Li4Ba3SrP4 (C2/m) by PET-OMAD-S (machine-learned potential) -> GH 29.63 GPa, modulus of elasticity (Hill average) 70.97 GPa, highest zone-center phonon frequency of the computed cell 384.6 cm^-1, ΔE_mix vs. P63/mmc LiBaP and P63/mmc LiSrP 4.994 meV per atom, polycrystalline Poisson's ratio ν (Hill average) 0.197, longitudinal acoustic velocity (polycrystalline average) 4.574 km/s
tetragonal SnMoO4 (I4_1md) by MACE-MPA-0 (machine-learned potential) (remark: not the ground state) -> GH 75.29 GPa, modulus of elasticity (Hill average) 201.2 GPa, stiffness matrix element C11 355.1 GPa, stiffness matrix element C12 52.63 GPa, stiffness matrix element C13 170.5 GPa, stiffness matrix element C33 386.1 GPa
tetragonal ZnHg4Se2Te3 (I-4m2) by Stillinger-Weber (force field) -> GH 16.63 GPa, modulus of elasticity (Hill average) 44.67 GPa, stiffness matrix element C11 72.24 GPa, stiffness matrix element C12 31.39 GPa, stiffness matrix element C13 38.69 GPa, stiffness matrix element C33 64.33 GPa
monoclinic K2LaBiS4 (P2/m) by PBEsol -> GH 23.76 GPa, modulus of elasticity (Hill average) 59.77 GPa, polycrystalline Poisson's ratio ν (Hill average) 0.258, longitudinal acoustic velocity (polycrystalline average) 4.160 km/s, transverse acoustic velocity vT in polycrystalline form 2.377 km/s
tetragonal YAgIn5 (P4/mmm) by PET-OMAD-S (machine-learned potential) -> GH 15.58 GPa, modulus of elasticity (Hill average) 42.89 GPa, stiffness matrix element C11 80.11 GPa, stiffness matrix element C12 36.49 GPa, stiffness matrix element C13 52.88 GPa, stiffness matrix element C33 78.67 GPa
Cs2AgRhF6 (Fm-3m) by SevenNet-0 (machine-learned potential) -> GH 12.31 GPa, modulus of elasticity (Hill average) 33.86 GPa, stiffness matrix element C11 58.15 GPa, stiffness matrix element C12 38.61 GPa, stiffness matrix element C44 14.37 GPa, polycrystalline Poisson's ratio ν (Hill average) 0.375
trigonal Sn2GeSi (P3m1) by GFN1-xTB (tight binding) -> GH 18.99 GPa, modulus of elasticity (Hill average) 51.19 GPa, stiffness matrix element C11 76.86 GPa, stiffness matrix element C12 44.02 GPa, stiffness matrix element C13 39.98 GPa, stiffness matrix element C33 105.7 GPa
Nb2RuNiSn2 (I-42d) by MACE-MPA-0 (machine-learned potential) -> GH 64.79 GPa, modulus of elasticity (Hill average) 173.2 GPa, stiffness matrix element C11 263.6 GPa, stiffness matrix element C12 132.8 GPa, stiffness matrix element C13 132.2 GPa, stiffness matrix element C33 264.1 GPa
monoclinic HfMo2PtS8 (C2/m) by SevenNet-0 (machine-learned potential) -> GH 15.68 GPa, modulus of elasticity (Hill average) 41.73 GPa, polycrystalline Poisson's ratio ν (Hill average) 0.330, longitudinal acoustic velocity (polycrystalline average) 3.266 km/s, transverse acoustic velocity vT in polycrystalline form 1.644 km/s, Debye temperature (elastic) 203.6 K
Ga2Al3Sb5 (Imm2) by PET-OMAD-S (machine-learned potential) -> GH 27.98 GPa, modulus of elasticity (Hill average) 70.26 GPa, polycrystalline Poisson's ratio ν (Hill average) 0.256, Vickers hardness predicted by an empirical model 4.224 GPa, longitudinal acoustic velocity (polycrystalline average) 4.229 km/s, transverse acoustic velocity vT in polycrystalline form 2.423 km/s
Pt6Te3Se (R3) by PBEsol -> GH 34.03 GPa, modulus of elasticity (Hill average) 93.51 GPa, stiffness matrix element C11 184.0 GPa, stiffness matrix element C12 114.8 GPa, stiffness matrix element C13 80.71 GPa, stiffness matrix element C33 194.0 GPa
trigonal SnB2O3Br2 (P31m) by rVV10 -> GH 23.77 GPa, modulus of elasticity (Hill average) 61.16 GPa, stiffness matrix element C11 179.1 GPa, stiffness matrix element C12 90.93 GPa, stiffness matrix element C13 11.41 GPa